Calculated properties

We ran DFT-r2SCAN on a Zn atom (bonded to 4 O; 3.76 Å from the defect) at interstitial H (charge -1; as H on metal; nearest metals In at 1.9 Å, In at 2.0 Å, In at 3.6 Å, In at 3.7 Å and In at 3.7 Å) in low-density a-InGaZnO$_{4}$ model with ρ = 5.53 g·cm⁻³ (remark: such values missed their lab check; a learned potential made the glass; usually not the lowest form at this charge) and found that its ⁶⁷Zn quadrupolar coupling constant C_Q is 28.3 MHz and its quadrupole asymmetry parameter η is 0.61.